Compound & Space group & Case & Method & Result \\
\hline
HfZr3S8 & I-42m & - & HSEsol & computed smallest direct gap 1.891 eV \\
CsNaPb$_2$Br$_6$ & P4/mmm & under 2 GPa & DFT (PBEsol) & volume per atom 37.1 A^3/atom \\